{"formula": "V2Ru3", "sg": "I4/mmm, no. 139", "case": "Mn_V, sublattice concentration 1/10", "xc": "r2SCAN+rVV10", "electronic density of states near the Fermi level (within about 0.4 eV) [states/eV per atom]": 0.742, "spin polarization near the Fermi level [%]": 6.98, "net μ_spin per cell [Bohr magnetons]": 4.511, "largest atomic spin magnetic moment [Bohr magnetons]": 3.628}
{"formula": "ordered Mo0.5W0.5Pt", "sg": "C2/m, no. 12", "xc": "PBEsol", "electronic density of states near the Fermi level (within about 0.4 eV) [states/eV per atom]": 0.649, "excess enthalpy over a mechanical mixture of Pmma MoPt and Pmma WPt [meV per atom]": -3.656}